First-principles data

At the a learned potential, at 300 K with vibrations, on a structure that the potential relaxed and DFT didn't level, NiIn (space group Pm3̄m, No. 221) shows a finite-temperature volume V at 300 K (MLIP, vibrations included) of 15.21 Å3/atom.